{"formula": "orthorhombic Pt6Cu5Sb(001)", "sg": "Immm", "case": "17.8 Å film", "xc": "HSE03", "computed bandgap [eV]": 0.00}
{"formula": "tetragonal Y5AuSe4(100)", "sg": "I4/m", "case": "4.5 Å film", "xc": "HSE06 hybrid DFT", "computed bandgap [eV]": 0.00}
{"formula": "Heusler ScNi2Ga(110)", "case": "4.2 Å film", "xc": "HSE12s", "computed bandgap [eV]": 0.00}
{"formula": "monoclinic Cs2AgCoI2Cl4", "sg": "C2/m", "xc": "M08-SO", "computed bandgap [eV]": 4.55}
{"formula": "monoclinic YNb2O6(010)", "sg": "C2/m", "case": "5.7 Å film", "xc": "HISS", "computed bandgap [eV]": 0.00}
{"formula": "12H-CdI2", "sg": "P-3m1", "case": "sheet, 1 layer", "experimental value": "bulk CdI2 (phase not stated): band gap = 3.1 eV (bulk)", "xc": "vdW-DF-cx", "computed bandgap [eV]": 2.44}
{"formula": "rhombohedral InGaAl3Sb5(11-20)", "sg": "R3m", "case": "6.6 Å film", "xc": "HSE06 hybrid DFT", "computed bandgap [eV]": 0.58}
{"formula": "orthorhombic chromic oxide(010)", "sg": "Immm", "case": "3.9 Å film", "experimental value": "bulk Cr2O3 (eskolaite, R-3c): band gap = 3.5 eV", "xc": "DFT (PBEsol)", "remark": "not the ground state", "computed bandgap [eV]": 0.35}
{"formula": "monoclinic Mn2PdPtTe8", "sg": "C2/m", "xc": "DFT (PBEsol)", "computed bandgap [eV]": 0.00}
{"formula": "Fe2Ge", "sg": "I4/mmm", "case": "(100) surface, 7.6 Å film", "xc": "HISS", "computed bandgap [eV]": 0.00}
{"formula": "ScPtAgZn", "case": "(110)-oriented film, about 9 Å thick", "xc": "BEEF-vdW", "computed bandgap [eV]": 0.00}
{"formula": "TiCoNiZn", "sg": "F-43m", "case": "(110) surface, 10.2 Å film", "xc": "HSE06 hybrid DFT", "computed bandgap [eV]": 0.00}
{"formula": "tetragonal Mg5S4Te", "sg": "I4/m", "xc": "HSE06 hybrid DFT", "computed bandgap [eV]": 2.98}
{"formula": "PtAl", "case": "(110)-oriented film, about 9 Å thick, with In for the outermost Al", "xc": "optB88-vdW", "computed bandgap [eV]": 0.00}
{"formula": "orthorhombic CaLa2Ag5Au", "sg": "Amm2", "xc": "HSE06 hybrid DFT", "computed bandgap [eV]": 0.00}
{"formula": "Ba2Ag3In6", "sg": "P-62m", "case": "(10-10) surface, 14.9 Å film", "xc": "HISS", "computed bandgap [eV]": 0.00}
{"formula": "Ni8Sb", "sg": "I4/mmm", "xc": "HSE12s", "computed bandgap [eV]": 0.00}
{"formula": "europium vanadate", "case": "(001)-oriented film, about 11 Å thick", "xc": "DFT (PBEsol)", "computed bandgap [eV]": 0.00}
{"formula": "tetragonal MgRu2Al3", "sg": "P4/mmm", "xc": "r2SCAN meta-GGA", "computed bandgap [eV]": 0.00}
{"formula": "FeNiTe", "sg": "P-3m1", "xc": "DFT-LDA", "computed bandgap [eV]": 0.00}
{"formula": "orthorhombic HfTa2SiGe", "sg": "Pmc2_1", "xc": "HSE06 hybrid DFT", "computed bandgap [eV]": 0.00}
{"formula": "monoclinic Pt4S2Se3Te3", "sg": "Cm", "case": "2D sheet, 1 layer", "xc": "rVV10", "remark": "doubtful: the gap is so narrow that the bands may be crossed or inverted", "computed bandgap [eV]": 0.09}
{"formula": "tetragonal TaPt8(001)", "sg": "I4/mmm", "case": "5.9 Å film", "xc": "DFT-LDA", "computed bandgap [eV]": 0.00}
{"formula": "orthorhombic ScSeCl", "sg": "Pmmn", "case": "2D sheet, 2 layers", "xc": "HSE06+D3", "computed bandgap [eV]": 2.41}